Computed values

| Compound | Space group | System | Theory | Theoretical smallest direct gap [eV] | observed |
|---|---|---|---|---|---|
| rock-salt CaO | Fm-3m | - | PBE0@PBE | 6.774 | smallest direct gap = 6.88 eV (NaCl structure, 2 K, at X) |
| 2H-SiC | P63mc | +2.25% shear strain between [0001] and [11-20] | GW (G₀W₀@PBE) | 4.998 | unstrained SiC (cubic, F-43m): smallest direct gap = 6.0 eV (300 K) |
| GaBPSb | P3m1 | at 6 GPa | GGA-PBEsol | 0.990 | - |
| zincblende ZnS | F-43m | at 4.5 GPa | HSE06@PBE | 3.667 | ZnS (sphalerite, F-43m) at ambient pressure: band gap = 3.54 eV (298 K) |
| ZnO | - | at 8 GPa | GLLB-SC | 2.417 | ZnO (P63mc) at ambient pressure: band gap = 3.37 eV (300 K) |
| Cd<sub>2</sub>HgS<sub>3</sub> | P3m1 | - | WC | 0.313 | - |
| wurtzite CdS | - | - | PBE0@PBE | 2.826 | band gap = 2.42 eV (hexagonal) |
| ScInN2 | P-4m2 | -2% biaxial strain in the (001) plane | mBJ | 2.950 | - |
| zincblende CdSe | F-43m | +0.8% biaxial strain in the (001) plane | GGA-PBE | 0.547 | unstrained CdSe (zincblende, F-43m): band gap = 1.7 eV (300 K) |
| BAl<sub>2</sub>P<sub>2</sub>As | I-4m2 | - | HSE06 hybrid DFT | 1.601 | - |
| AlBPSb | P3m1 | - | GW (G₀W₀@PBE) | 1.842 | - |
| tetragonal WPbO<sub>4</sub> | - | - | HSE06@PBE | 4.500 | band gap = 3.9 eV (scheelite) |